{"formula": "hexagonal Ti", "sg": "P63/mmc, No. 194", "case": "substitutional Al solute on the Ti site at the (0001) deformation fault (I2)", "xc": "r2SCAN", "remark": "this method missed its lab check; this method probably overstates the magnetism", "Δγ per 1% of sites (dilute random solution estimate) [mJ/m²]": -16.1}
{"formula": "cubic Au", "sg": "Fm-3m, No. 225", "case": "Al_Au at the (111) CTB", "xc": "r²SCAN (VASP)", "remark": "this method missed its lab check", "Δγ per 1% of sites (dilute random solution estimate) [mJ/m²]": -1.2}